When trigonal HfSnS2Se2 [P3m1, No. 156] (biaxially strained by -4.5% in the (0001) plane, cell otherwise fixed) is calculated with GLLB-SC, the computed energy gap is 0.54 eV.

We ran HSE06@PBE on rhombohedral Ba2InSbO6 [R-3, No. 148] (cell parameters taken from Ba2BiSbO6) and found that its computed energy gap is 1.21 eV.

When NaLiCu2Se2 [P4mm] (+1.5% uniaxial strain along [001]) is calculated with PW91, the computed energy gap is 0.27 eV.

As measured, unstrained LiInTe2 (tetragonal, I-42d) has a band gap of 1.5 eV (direct). We ran GGA-PBE on chalcopyrite LiInTe2 [I-42d] (+3% biaxial strain in the (001) plane) and found that its computed energy gap is 1.35 eV.

We ran r²SCAN on monoclinic Ga3AlN2Sb2 [Cm, No. 8] and found that its computed energy gap is 0.00 eV.

When orthorhombic Pb4S3Se [Cmmm, No. 65] (biaxially strained by +3% in the (001) plane, cell otherwise fixed) is calculated with HSE, the computed energy gap is 0.97 eV.

Experimentally, In0.25Ga0.75As (alloy, F-43m) has a band gap of 1.18 eV (film, strained on GaAs, optical measurement). When luzonite-type InGa3As4 (cell parameters taken from Al3InAs4) is calculated with HSE, the computed energy gap is 0.76 eV.

Measurements on AlN (P63mc) find a band gap of 6.0 eV (hexagonal). We ran HSE06@PBE on wurtzite aluminum nitride [P63mc, No. 186] and found that its computed energy gap is 5.36 eV.

When monoclinic Pd4AuAgSn4 intermetallic [Pm, No. 6] is calculated with GGA-PBE, the computed energy gap is 0.00 eV.

We ran HSE06@PBE on monoclinic K4P3Br3 [Cm, No. 8] (at p = 4.5 GPa) and found that its computed energy gap is 1.73 eV.

We ran rev-vdW-DF2 on cubic strontium fluoride [Fm-3m, No. 225] and found that its computed energy gap is 6.62 eV.

We ran GLLB-SC on ZrGeSi2O8 [C2] (-1.5% biaxial strain in the (100) plane) and found that its computed energy gap is 7.88 eV.